Computed values

compound	space group	case	method	remark	result
Cs2VBr6	Fm-3m	substitutional antimony on the vanadium site, 1 out of 4	N12-SX	-	total spin moment m_s of the cell 4 μ_B; largest single-site spin moment (m_max) 1.270 μ_B
Ba2HgO2Br2	C2/m	substitutional tellurium on the bromine site, 1 out of 8	AM05	-	total spin moment m_s of the cell 0.998 μ_B; largest single-site spin moment (m_max) 0.350 μ_B
Ba4TaRu3O12	R-3m	neutral barium vacancy (site 1 of 2), supercell of 40 atoms	HSEsol	-	total spin moment m_s of the cell 8 μ_B; largest single-site spin moment (m_max) 1.474 μ_B
Rb2AgBr3	Pnma	Pb substituting for Ag, 1 in 8	optPBE-vdW	-	total spin moment m_s of the cell 1 μ_B; largest single-site spin moment (m_max) 0.300 μ_B
MgO2	Pa-3	As substituting for Mg, 1 in 16	r2SCAN+D3(BJ)	-	total spin moment m_s of the cell 1 μ_B
K2CdAsH	P21/m	substitutional gallium on the cadmium site, 1 out of 8	DFT-LDA	doubtful	total spin moment m_s of the cell 0.000 μ_B; largest single-site spin moment (m_max) 0.000 μ_B
Ba3Hf2MnO9	P-3m1	neutral barium vacancy (site 2 of 2), supercell of 30 atoms	DFT (PBEsol)	-	total spin moment m_s of the cell 4 μ_B; largest single-site spin moment (m_max) 2.155 μ_B
ordered In0.75Ga0.25Te0.25Se0.75	R3m	substitutional tin on the gallium site, 1 out of 4	HSEsol	doubtful	total spin moment m_s of the cell 0.250 μ_B; largest single-site spin moment (m_max) 0.048 μ_B
CdAl2SnO6	R3	substitutional sodium on the cadmium site, 1 out of 7	hybrid DFT (HSE06)	doubtful	total spin moment m_s of the cell 1 μ_B
stannite-type Cu2CdSnTe4	-	substitutional manganese on the cadmium site, 1 out of 4	r2SCAN+rVV10	-	total spin moment m_s of the cell 4.999 μ_B; largest single-site spin moment (m_max) 4.462 μ_B
MgIn2GeO6	R3	neutral magnesium vacancy, supercell of 40 atoms	HLE17	-	total spin moment m_s of the cell 2 μ_B; largest single-site spin moment (m_max) 0.360 μ_B
LiCoC4O4	P-43m	substitutional boron on the carbon site, with 6.25% boron	AM05	-	total spin moment m_s of the cell 1 μ_B; largest single-site spin moment (m_max) 0.499 μ_B